Calculated properties

| Crystal | System | Method | Ir-O bond length (4 nearest O atoms) [Å] | Radial force constant k_r between Ir and each of its 4 nearest O neighbours [eV/Å²] | Ir–O distance (5th to 6th nearest O atoms) [Å] | Bond-stretching force constant k between Ir and its 5th through 6th closest O atoms [eV/Å²] |
|---|---|---|---|---|---|---|
| c-indium(III) oxide | iridium-for-indium substitution (IrIn), In site of S6 symmetry, charge state +1, 1 unpaired electrons | DFT-r2SCAN | 2.02 | 8.7 | 2.08 | 8.1 |